## YIr4B4 (space group P42/n), 193Ir Mössbauer spectrum
r²SCAN results
quadrupole splitting (QS) at the Ir site: 2.02 mm/s
V_zz(Ir): 11.8 ×10²¹ V/m²
η_Q(Ir): 0.82

## Cs2CdFe(CN)6 (space group Fm-3m), electrons
HSE06 with spin–orbit coupling results
Seebeck coefficient S at T = 600 K and doping concentration 1e+18 cm⁻³: -514 uV/K
Seebeck coefficient S at T = 600 K and doping concentration 1e+19 cm⁻³: -318 uV/K
Seebeck coefficient S at T = 600 K and doping concentration 1e+20 cm⁻³: -140 uV/K
Seebeck coefficient S at T = 600 K and doping concentration 1e+21 cm⁻³: -92 uV/K

## RbHg2UI6 (space group R-3)
r²SCAN+U results
V_zz(Hg): 2.61 ×10²¹ V/m²
η_Q(Hg): 0.00

## Sr4Bi6O19 (space group I23)
HSE06 with spin–orbit coupling results
remark: The holes are so heavy that they may hop rather than move in bands, which the calculation assumes
Seebeck coefficient S of the undoped material at 900 K: -837 uV/K

## cubic SrTiO3 (space group Pm-3m), substitutional Nb on the Ti site, under the most favorable growth conditions for the defect
r²SCAN with HSE06 band edges results
remark: further charges may be stable; The perfect crystal gains by a distortion that a defect or a carrier set off in another calculation, so it is probably unstable at 0 K, and these numbers are for the undistorted form
E_form (E_F at midgap): -1.51 eV

## Ti5Fe4Au (space group P4/mmm)
r²SCAN with spin–orbit coupling results
magnetic anisotropy constant K: 0.47 MJ/m³
MCA energy: 0.10 meV per magnetic atom

## LiTlIrF6 (space group C2/c)
r²SCAN results
absolute local spin moment on Ir including SOC: 0.03 μB

## K2Ge3Te5 (space group C2/m)
r²SCAN+rVV10 shifted to the HSE06 gap results
calculated E_onset − E_g: 0.13 eV
absorption threshold for vertical transitions at α = 10 μm⁻¹: 1.27 eV

## YNi4Pt (space group Cmmm)
r²SCAN results
V_zz(Pt): -26.6 ×10²¹ V/m²
η_Q(Pt): 0.68

## KCr2Cl6 (space group P-31m)
r²SCAN+U+rVV10 shifted to the HSE06 gap results
ideal solar cell efficiency η (thickness L = 0.5 μm, direct absorption): 5.8 %

## WMoO6 (space group Amm2), substitutional Nb on the Mo site, under the most favorable growth conditions for the defect
r²SCAN with HSE06 band edges results
E_form (E_F at midgap): 1.29 eV

## Zn2AlO2N (space group Cmc2_1), substitutional C on the O site
r²SCAN with HSE06 band edges results
remark: further charges may be stable
(-/2-) thermodynamic transition level below the conduction band edge: 0.13 eV

## CaCoRu2B2 (space group Cmmm)
r²SCAN results
mean Bader basin volume V_Bader of Ca: 12.0 Å3
mean Bader basin volume V_Bader of Co: 12.3 Å3
mean Bader basin volume V_Bader of Ru: 16.8 Å3
mean Bader basin volume V_Bader of B: 8.8 Å3

## TiRuRhGa (space group F-43m), p-type carriers
HSE06 with spin–orbit coupling results
highest power factor normalised by the relaxation time at 600 K with a Seebeck coefficient of magnitude no less than 100 microvolts per K: 17 ×10¹⁰ W/(m K² s)
highest power factor normalised by the relaxation time at 900 K with a Seebeck coefficient of magnitude no less than 100 microvolts per K: 29 ×10¹⁰ W/(m K² s)

## NaTa3N5 (space group Cmcm)
HSE06 with spin–orbit coupling results
thermopower S (undoped, c direction, 300 K): 2 uV/K
thermopower S (undoped, c direction, 600 K): -2 uV/K
thermopower S (undoped, c direction, 900 K): -8 uV/K

## Zr3NiIrPtAl3 (space group P-6)
r²SCAN results
V_zz(Pt): 42.1 ×10²¹ V/m²
η_Q(Pt): 0.00